Computed values

Q: What does r²SCAN give for LiWSe2 [P-1]?
A: The ΔHf is -0.75 eV per atom.

Task: estimate the r²SCAN+U result for BiMnVO5 [P-1].
Answer: magnetic moment per atom 0.00 Bohr magnetons per atom

Q: What does PBE give for K2HfSe3 [Cmc21]?
A: The calculated band gap is 1.71 eV.

Q: What does r²SCAN+rVV10 give for In2Se2S [I4_1/amd]?
A: The cell volume per atom is 26.6 Å3/atom.

Task: estimate the r²SCAN result for LaHf2NbO8 [P2] (spin-paired calculation).
Answer: density 7.63 g cm⁻³ and atomisation energy per atom 7.36 eV per atom

Task: estimate the PBE result for half-Heusler TiPtGe [F-43m].
Answer: ΔHf -0.87 eV per atom

Q: What does PBE give for LiSb [P21/c]?
A: The ΔHf is -0.39 eV per atom.

Task: estimate the r²SCAN result for LiBaAs [P-6m2].
Answer: ΔHf -1.14 eV per atom